Simulation summary

H-decorated O dangling bond at an Al–O–Al site near the interface of monolayer MoS₂ capped with amorphous Al₂O₃, 0.9 Å into the amorphous Al2O3 from interface 2
functional: HISS
remark: one site in one model; a lower structure may be missing; not checked against measurements
binding energy (positive if bound) relative to a free H atom (Fermi level at the VBM of monolayer MoS2): 4.91 eV
binding energy (positive if bound) relative to a free H atom (Fermi level at mid-gap of monolayer MoS2): 3.84 eV
binding energy (positive if bound) relative to a free H atom (Fermi level at the CBM of monolayer MoS2): 2.77 eV

an O vacancy with added H near the interface of amorphous Al2O3 on amorphous InGa3Zn2O8, 2.6 Å into the amorphous InGa3Zn2O8 from interface 1
functional: DFT-r2SCAN
remark: one site in one model; includes a wider rearrangement of the stack; a lower structure may be missing; the passivant doesn't stay bonded at the defect; not checked against measurements
energy released on binding a free H atom, with the Fermi level at the valence-band maximum of amorphous InGa₃Zn₂O₈: 4.38 eV
binding energy of H relative to a free H atom (positive if bound), Fermi level at midgap of amorphous InGa₃Zn₂O₈: 3.53 eV
binding energy of H relative to a free H atom (positive if bound), Fermi level at the CBM of amorphous InGa₃Zn₂O₈: 2.67 eV